Q: What does GGA-PBEsol give for AuCsBr₂Cl in Cm, #8 (-2% isotropic strain within the (100) plane)?
A: The longest center-to-vertex distance in the Cs coordination polyhedron is 3.947 Å and the strain perpendicular to the (100) plane is 2.096 %.

Q: What does GGA-PBE give for CsPbSnI5 in Fmmm?
A: The longest center-to-vertex distance in the Cs coordination polyhedron is 4.253 Å.

Q: What does GGA-PBEsol give for WNbCsO₆ in Imma, #74 (+4.5% isotropic strain within the (100) plane)?
A: The longest center-to-vertex distance in the Cs coordination polyhedron is 3.916 Å and the strain perpendicular to the (100) plane is -1.761 %.

Task: estimate the r²SCAN result for Cu₂CsBr₃ in Cmcm, #63.
Answer: longest center-to-vertex distance in the Cs coordination polyhedron 3.842 Å